Computed values

According to r²SCAN+rVV10, Ba7LaCoFe3S16 (Pm) has an atomic volume of 25 Å³ per atom.